First-principles data

formula	space group	system	method	remark	result
NiSi	Pnma, no. 62	free-standing 1.84 nm thick (010) film, slab of 11 atomic layers, ordered F adlayer (3.5 atoms/nm²) on the top surface, 300 K, transport along [001]	RPBE on rescaled r2SCAN geometries	not checked against measurements	ballistic conductance normalised to width 8.58 G₀/nm; area-specific ballistic conductance G_bal/A 0.356 ×10¹⁵ S/m²; ratio of ballistic conductance per cross-sectional area to that of the bulk 0.727; ratio of electrical conductivity to that of the bulk for a common constant relaxation time 0.435; ballistic conductance ratio G/G_clean (same crystallographic direction) 0.847
an isolated pair of neutral N and W atoms	-	lowest electronic state found, relative to the separate atoms	scalar-relativistic Hartree-Fock	not checked against measurements; lacks spin-orbit coupling, which matters here	interaction energy at a separation of 0.8 Å 138.4 eV; interaction energy at a separation of 0.9 Å 78.44 eV; interaction energy at a separation of 1 Å 44.21 eV; interaction energy at a separation of 1.1 Å 24.33 eV; interaction energy at a separation of 1.2 Å 12.62 eV; interaction energy at a separation of 1.3 Å 5.747 eV
W(110) with 3.5 Cl/nm² on the terrace	-	etch step *WCl3 + *Cl → WCl4(g) (the W is an adatom, and takes Cl from the terrace), lateral cell area of 1.13 nm²	r2SCAN+rVV10	-	q_Bader(Cl, reacting atom) at the TS -0.62 e
Pd at the Σ13 (320)[001] symmetric tilt grain boundary in fcc Cu	-	most stable site, solute coverage of 1 atom per 0.69 nm²	r2SCAN	-	distance from the Pd solute to the nearest Cu atom 2.68 angstrom; q_Bader of the Pd solute -0.34 e; Voronoi cell volume of the Pd solute 13.9 Å³
isolated system of one neutral cadmium atom and one neutral iodine atom	-	lowest state found, positive when the dipole vector (− to +) points toward I	scalar-relativistic r2SCAN	-	μ at 2.4 Å separation -1.74 D; μ at 2.6 Å separation -2.54 D
InGaZnO4	P2/m, no. 10	Ag substitutional on Ga (Ag_Ga), Ga and Zn ordered in rows, charge -1, spin 1/2, about Cs symmetry, nucleus: In with 6 O at 2.16 to 2.23 Å, 3.68 Å from the atom with the most spin	PBEsol on HSE06 geometries	-	quadrupolar coupling constant CQ of ¹¹⁵In 186 MHz; site spin magnetisation (Voronoi-cell integration) 0.000 electrons
aqueous-phase ligand exchange [Co(H2O)6]²⁺ + C6H5O⁻ → [Co(C6H5O)(H2O)5]⁺ + H2O	-	ligand, in any protonation state: phenolate	LC-ωPBE-D3(BJ)/SMD//B3LYP-D4 with no outer waters	the same calculation in ωB97M-V/SMD missed its lab check; the method's mean absolute error on like measurements is 8.8 log units	log K for binding at 25 °C 9.2
1T-SnS2 monolayer, free-standing, with one top-side S point vacancy and one Pd atom	-	at the highest point of the minimum-energy path through the sheet	r2SCAN+rVV10	-	deformation energy of the sheet 0.63 eV
the gas-phase reaction Y(NEt2)3 → YH(NEt2)2 + EtN=CHMe	-	-	PBE0-D3(BJ)	not checked against measurements	enthalpy of reaction at 298 K 191.3 kJ/mol; reaction entropy at 298 K and 1 bar 211 J/(mol K)
H interstitial near the amorphous Al2O3/amorphous InGa3Zn2O8 interface	-	site in a-Al2O3 at 0.6 Å from interface no. 1, coordinated by 1 O in the +1 state and by 2 O in the -1 state	r2SCAN	one site in one model; a metastable level in HSE06; the H stays a proton, with its electrons on the stack's own atoms; the same calculation in HSE06 missed its lab check	(0/-1) charge transition level above the VBM of amorphous InGa3Zn2O8 0.87 eV
monoclinic HfO2	-	H interstitial paired with an Y substitutional on Hf (H_i–Y_Hf), in the q = 0 charge state	r2SCAN	such values missed their lab check	initial-state shift in O 1s core-electron binding energy (ΔCEBE) from its perfect-crystal value, for a single atom 3.1 Å from the defect center -0.01 eV; initial-state shift in O 1s core-electron binding energy (ΔCEBE) from its perfect-crystal value, for a single atom 3.2 Å from the defect center 0.14 eV; initial-state shift in O 1s core-electron binding energy (ΔCEBE) from its perfect-crystal value, for a single atom 3.3 Å from the defect center -0.21 eV; initial-state shift in O 1s core-electron binding energy (ΔCEBE) from its perfect-crystal value, for a single atom 3.5 Å from the defect center -0.11 eV; initial-state shift in O 1s core-electron binding energy (ΔCEBE) from its perfect-crystal value, for a single atom 3.6 Å from the defect center -0.02 eV; initial-state shift in O 1s core-electron binding energy (ΔCEBE) from its perfect-crystal value, for a single atom 4.6 Å from the defect center 0.17 eV
gas-phase EI fragmentation GaClI + e⁻ → [GaI]⁺ + Cl + 2e⁻	-	-	ωB97M-V//ωB97X-D3(BJ)	not checked against measurements	0 K thermochemical threshold energy 11.24 eV